Calculated properties

## Ga7PBi6 (I-4m2)
DFT-PBEsol results
D(E) averaged from about 0.4 eV below to about 0.4 eV above E_F: 0.135 states/eV per atom

## InPd (Pm-3m), (111) biaxial strain, ε = +2%
PET-MAD-S 1.6 (machine-learned potential) results
lowest Γ-point phonon frequency excluding acoustic modes (imaginary reported as negative): 112.7 cm^-1